Simulation summary

[DFT (LDA)] Y2Ag2MgGa2 [C2/m]: average DOS within approximately ±0.4 eV of the Fermi level = 0.585 states/eV per atom
[PET-OMat-S (machine-learned potential)] Ca5S6Sr [C2/m, No. 12], point defect Bi_S (site 1 of 2), 1 in 18: substitution energy E_sub = 4.57 eV
[hybrid DFT (HSE06)] Cs2PbBr4 [C2/m], (100) surface, 18.7 Å film: calculated direct band gap = 3.887 eV
[DFT (r2SCAN)] B5N4P [I-4], (100) surface, 12.1 Å film: surface formation energy = 3.64 J/m²
[DFT (r2SCAN)] Cu3Sn [P6_3/mmc, No. 194]: average DOS within approximately ±0.4 eV of the Fermi level = 0.249 states/eV per atom
[DFT (r2SCAN)] Si2Ti3 [P4/mbm, No. 127], point defect W_Ti (4-fold site), 1 in 18: average DOS within approximately ±0.4 eV of the Fermi level = 0.657 states/eV per atom
[hybrid DFT (HSE06)] TiSiC2 [P-4m2], neutral Si vacancy, 32-atom cell (remark: doubtful: the moment doesn't fit the electron count, so bands are partly filled on this k-mesh): calculated widest gap in the density of states around EF = 0.375 eV, calculated energy of the lowest unoccupied state relative to the highest occupied state = 0.000 eV, net μ_spin per cell = 3.5 μ_B, highest spin magnetic moment among all atomic sites = 0.293 μ_B
[SG4] Cd4Hg2SSeTe4 [C222, No. 21]: G_Hill = 13.56 GPa, E_VRH = 36.99 GPa, highest Gamma-point phonon wavenumber of the calculated cell = 243.2 cm⁻¹, isotropic Poisson ratio (VRH) = 0.364, longitudinal sound velocity vl (polycrystalline) = 3.133 km s⁻¹, aggregate shear-wave velocity VS = 1.450 km s⁻¹